DFT results

HISS+SOC predicts that monoclinic LaBiO₃ (P2₁/c, monoclinic) has a calculated band gap of 2.88 eV. r2SCAN gives monoclinic Al₄PAsSb₂ (0 1 0) (Cm, monoclinic) (8.3 Å thin film) a calculated band gap of 1.27 eV. HSE06 predicts that tetragonal HfNb₄N₅ (1 0 0) (I4/m, tetragonal) (3.5 Å thin film) has a calculated band gap of 0.00 eV. HISS gives the (110) surface of SnPtGe (F-43m) (11.0 Å film) a calculated band gap of 0.00 eV.